Simulation summary

HSE06 + transition-state theory with a kT/h prefactor predicts that a Si3≡Si• dangling bond near the SiO2/Si(001) interface (0.7 Å into the Si from interface 2, total charge 0, reaction: Si-F + H2O → Si-OH + HF) (remark: one path at one site in one model; not checked against measurements) has a log₁₀ of the forward reaction rate (s⁻¹) including zero-point energy at 125 °C of -0.4, a log₁₀ of the forward reaction rate (s⁻¹) including zero-point energy at 400 °C of 5.3, a log10 of the ZPE-corrected reverse rate constant in s⁻¹ at 125 °C of 2.1 and a log10 of the ZPE-corrected reverse rate constant in s⁻¹ at 400 °C of 6.8.